Calculated properties

* tetragonal Al1 Mg2 Sn1 (space group I4/mmm, no. 139): SCAN+rVV10 density of states within about 0.2 eV of the Fermi level 0.382 states/eV per atom, mean Fermi velocity 12.63 10⁵ m/s
* monoclinic Ge1 S2 (space group P2<sub>1</sub>/c, no. 14): HSE06+D3(BJ) formation energy -0.50 eV/atom [measured: Ge1 S2 (phase not stated): formation enthalpy = -125.4 kJ/mol (298 K)]
* KLiPdCl6 (space group P312), -2.4% biaxial strain in the (11-20) plane, other dimensions held: PET-OMat-S (machine-learned potential) energy relative to the unstrained cell 3.441 meV/atom, mean in-plane stress, positive in tension -0.898 GPa
* tetragonal In1 O1 Sc1 Y2 (space group P4/mmm, no. 123): GGA-PBEsol density of states within about 0.2 eV of the Fermi level 0.666 states/eV per atom, shear modulus (Hill average) 55.80 GPa, Young's modulus (Hill average) 139.8 GPa, elastic constant C11 172.5 GPa, elastic constant C12 33.67 GPa, elastic constant C13 67.16 GPa
* tetragonal YNbO<sub>4</sub> (space group I4<sub>1</sub>/a, no. 88): GGA-PBEsol lowest optical phonon at the zone centre (negative if imaginary) 102.1 cm⁻¹, mean electronic relative permittivity 4.862, long-wavelength refractive index (mean over directions) 2.205, birefringence (extraordinary less ordinary index) -0.065
* orthorhombic N2 O3 Si3 (space group Cmcm, no. 63): r²SCAN (remark: doubtful: it relaxed to a cell whose proportions differ from the given one's by over 8%; without LO-TO splitting) highest zone-center phonon 1154 cm-1
* monoclinic Cd3 Pb1 S1 Se2 Te1 (space group Cm, no. 8): r²SCAN static dielectric constant 12.3
* Ga4Al4NAs7 (space group R3m), on the lattice of In4Al4NAs7: HSE calculated band gap 0.00 eV